Calculated properties

Q: What does PBEsol ΔSCF on HSE06 geometries give for an O atom (bonded to 2 Si at 1.61 to 1.63 Å with an angle of 143°; 4.8 Å from the defect's centre; 1.1 Å into the amorphous SiO2 from the Si0.75Ge0.25/SiO2 interface at the channel's upper face) at a Si vacancy with added 3 H (charge 0; spin moment 1 μB; 2.9 Å into the Si0.75Ge0.25 from the Si0.75Ge0.25/SiO2 interface at the channel's upper face) in a stack of HfO2/SiO2 on strained Si0.75Ge0.25(001) with the in-plane lattice constant of Si (remark: atoms' shifts narrowly missed their lab check; one small model of the interface; the alloy is an ordered stand-in)?
A: The O 1s initial-state shift referenced to the same atom without the defect is 0.00 eV and the screening part of the defect-induced O 1s core-level shift (same atom, with vs. without the defect) is 0.01 eV.

Q: What does r²SCAN ΔSCF on r²SCAN+rVV10 geometries give for an O atom (in HO2; bonded to O, and to 2 In of the surface) of reacted H2O2 (split into HO2 (on In) and H (on O)) on bare bixbyite In2O3(111) (coverage 0.56 per nm²) (remark: not checked against measurements; other products may be lower)?
A: The initial-state O 1s core-level shift vs. O bonded to H and O in gas-phase H2O2 is -0.37 eV.

Task: estimate the r²SCAN ΔSCF on r²SCAN+rVV10 geometries result for an O atom (bonded to C, and to 2 La of the surface) of intact adsorbed HCOOH on bare hexagonal La2O3(0001) surface (coverage 0.83 per nm²) (remark: its lab check passed, but had no case like this; the substrate's O line converged slowly; at best metastable, as a reacted form is lower; a bond of the surface opens).
Answer: initial-state O 1s chemical shift referenced to the substrate signal 0.77 eV